Calculated properties

With rev-vdW-DF2, we obtain for the band of the bend of CH bonded to two C and Ru (the 5th highest in wavenumber of 6 such; 2 modes per cell) at the reacting site after the step RuCp2 → Ru(C5H5)* + C5H5* on bare Cu(111) (0.9 nm² cell) (remark: not checked against measurements; the product may have lower forms) an out-of-plane IR intensity per cell of 0.1 km/mol.
Calculations on the band of the antisymmetric Si-H stretch of SiH3 bonded to Ge (one mode per cell) at the reacting site after the step Si2H6(g) → SiH3* + SiH3* (at two bonded surface atoms (bare Si and bare Ge)) on otherwise hydrogen-terminated Si(110) surface (lateral cell size 1.3 nm²) with DFT (PBEsol) (remark: not checked against measurements; the product may have lower forms; rough, from few k-points) yield an in-plane infrared intensity I_x + I_y per cell of 120 km/mol.
Calculations on the band of the antisymmetric C-H stretch of CH3 bonded to Ir (2 modes per cell) at the reacting site before the step Me* → CH2* + H* (earlier: Me is adsorbed alone) on bare Ir(111) surface (lateral cell size 1.0 nm²) with rev-vdW-DF2 (remark: not checked against measurements) yield an out-of-plane IR intensity per cell of 0.0 km/mol.
With rev-vdW-DF2, we obtain for the band of the twist of NH2 bonded to two Mo (one mode per cell) at the reacting site before the step NH2* → NH* + H* (earlier: NH2 is adsorbed alone) on bare Mo(110) surface (lateral cell size 1.1 nm²) (remark: not checked against measurements) an out-of-plane IR intensity per cell of 0.0 km/mol.
Calculations on the band of the bend of OH bonded to two Hf (the 2nd highest in wavenumber of 5 such; one mode per cell) at the reacting site before the step O-H* + RuCp2 → O-Ru(C5H5)* + CpH on HfO2(-111) (monoclinic, hydroxylated, terminal OH 2.3/nm², bridging OH 2.3/nm²) (lateral cell size 1.3 nm²) with rev-vdW-DF2 (remark: not checked against measurements) yield an out-of-plane IR intensity per cell of 30 km/mol.
Calculations on the band of the C-C stretch of CH bonded to two C and Ru (mixed with the skeletal bend at CH bonded to two C and Ru; C-C stretch of CH2 bonded to two C; the lower in wavenumber of 2 such; one mode per cell) at the reacting site after the step Ru(chd)(CO)3 → Ru(chd)(CO)2* + CO (chd = 1,3-cyclohexadiene) on (0001)-oriented β-Si3N4 with 6.0 NH2 and 6.0 NH surface species per nm² (lateral cell size 1.5 nm²) with rev-vdW-DF2 (remark: not checked against measurements; the product may have lower forms) yield an out-of-plane IR intensity per cell of 0.7 km/mol.
With DFT (PBEsol), we obtain for the band of the N-H stretch of weakly hydrogen-bonded NH bonded to Ga and Si (one mode per cell) at the reacting site after the step N-H* + SiMe3(NMe2) → N-SiMe3* + HNMe2 on GaN(10-10) fully covered with Ga–NH2 and N–H groups (one adsorbate per top-layer Ga or N) (lateral cell size 1.0 nm²) (remark: not checked against measurements; another conformer than in r2SCAN+rVV10; the product may have lower forms) an out-of-plane IR intensity per cell of 7.6 km/mol.
Calculations on the band of the Si-O stretch of OH bonded to Si (mixed with the bend of OH bonded to Si; motion of the slab's own bonds; 6 modes per cell) at the reacting site before the step O-H* + SiMe3(NEt2) → O-SiMe2(NEt2)* + CH4 on alpha-cristobalite SiO2 (101) surface carrying 4.9 × 10¹⁴ single silanols/cm² (lateral cell size 1.6 nm²) with r²SCAN+rVV10 (remark: not checked against measurements) yield an out-of-plane IR intensity per cell of 470 km/mol.
Calculations on the band of the symmetric Si-C stretch of CH3 bonded to Si (one mode per cell) at the reacting site before the step O-H* + O-SiMe2(NMe2)* → (O)2SiMe2* + HNMe2 (earlier: SiMe2(NMe2)2 binds at O-H and loses NMe2 as HNMe2) on hydroxylated α-Al2O3(0001) (15.3 bridging OH/nm²) (lateral cell size 1.4 nm²) with DFT (PBEsol) (remark: not checked against measurements) yield an out-of-plane IR intensity per cell of 0.1 km/mol.
Calculations on the band of the antisymmetric Co-C stretch of CH bonded to two C and Co (2 modes per cell) at the reacting site after the step CoCp(CO)2 → Co(C5H5)(CO)* + CO* on bare Rh(111) surface (lateral cell size 1.0 nm²) with DFT (PBEsol) (remark: not checked against measurements; the product may have lower forms) yield an out-of-plane IR intensity per cell of 0.2 km/mol.
Calculations on the band of the Al-Cl stretch of Cl bonded to Al (one mode per cell) at the reacting site before the step O-AlCl2* + H2O → O-AlCl(OH)* + HCl (earlier: AlCl3 monomer binds at O-H and loses Cl as HCl) on amorphous InGaZnO4 with a surface OH density of 6.9 nm⁻² (lateral cell size 1.2 nm²) with rev-vdW-DF2 (remark: not checked against measurements; one small patch, and a learned potential made the glass) yield an out-of-plane IR intensity per cell of 44 km/mol.
With r²SCAN+rVV10, we obtain for the band of the symmetric N-C stretch of CH3 bonded to N (one mode per cell) at the reacting site after the step Ge-H* + SiMe3(NMe2) → Ge-NMe2* + SiHMe3 on Ge(100)-(2×1)-H phase with all dimers doubly occupied as H–Ge–Ge–H (lateral cell size 1.3 nm²) (remark: not checked against measurements; the product may have lower forms) an out-of-plane IR intensity per cell of 19 km/mol.
With DFT (PBEsol), we obtain for the band of the rock of CH3 bonded to three Ru (the lower in wavenumber of 2 such; one mode per cell) at the reacting site after the step AlMe3 → AlMe2* + Me* on Ru(0001) covered by a quarter monolayer of hcp-hollow O in a (2×2) structure (lateral cell size 1.0 nm²) (remark: not checked against measurements; the product may have lower forms) an out-of-plane IR intensity per cell of 0.1 km/mol.
With rev-vdW-DF2, we obtain for the band of the rock of CH3 bonded to Si (mixed with the antisymmetric Si-C stretch of CH3 bonded to Si; the 3rd highest in wavenumber of 4 such; 2 modes per cell) at the reacting site after the step SiMe3(NMe2) → SiMe3* + NMe2* on bare InP(110) (lateral cell size 1.5 nm²) (remark: not checked against measurements; the product may have lower forms) an out-of-plane IR intensity per cell of 1.1 km/mol.
With r²SCAN+rVV10, we obtain for the band of the Mo-Cl stretch of Cl bonded to Mo (mixed with the skeletal bend at Mo bonded to Cl and three O; one mode per cell) at the reacting site after the step O-H* + MoO2Cl2 → O-MoO2Cl* + HCl on hydroxylated cubic bixbyite Y2O3(111) at a bridging OH coverage of 3.1 per nm² (lateral cell size 1.9 nm²) (remark: not checked against measurements; the product may have lower forms) an out-of-plane IR intensity per cell of 73 km/mol.
With r²SCAN+rVV10, we obtain for the band of the bend of OH bonded to three La (the 4th highest in wavenumber of 4 such; one mode per cell) at the reacting site after the step O-H* + O-HfCl3* → (O)2HfCl2* + HCl (earlier: HfCl4 binds at O-H and loses Cl as HCl) on hydroxylated hexagonal La2O3(0001), with 10.0 OH per nm² (1.2 nm² cell) (remark: not checked against measurements; one of several forms of this termination; the product may have lower forms; less sure, as it couples to atoms that were held) an out-of-plane IR intensity per cell of 9.4 km/mol.